Compound	System	Functional	Remark	Bond length Si-Si [Å]	Bond length Si-C (to the adsorbate) [Å]	Bond length Si-Ga (to the adsorbate) [Å]
Si(100)-(2×1):F with F–Si–Si–F dimers	surface Si atom (bonded to 2 Si, and to C and Ga of the adsorbate; 1.2 Å below the adsorbate-free surface's top heavy atom) beside reacted GaMe3 (split into C2H6Ga (on Si) and CH3 (on Si)), coverage 0.85 per nm²	r2SCAN+rVV10	other products may be lower	2.36	1.89	2.43